(230) ordered MgTe<sub>0.75</sub>S<sub>0.25</sub> surface (space group #31) by r2SCAN+rVV10 => γ<sub>surf</sub> 0.48 J/m^2